Calculated properties

With PBE0-D3(BJ) on r²SCAN+rVV10 geometries, we obtain for one Ne atom in amorphous SiO2 of ordinary density, built by bond switching (at one cell's bottleneck, in a ring of 8 Si and 8 O atoms, centred 2.15 Å from the nearest atom of the undisturbed glass, closest contact Ne to O 2.43 Å) (remark: the same calculation in r2SCAN+rVV10 missed its lab check on average over such films; the glass is a bond-switching model) an energy barrier for permeation from the gas phase to the highest saddle point on the most favourable path through the glass of 0.50 eV and a migration barrier from the lowest-energy site to the highest saddle point on the most favorable path through the glass of 0.60 eV.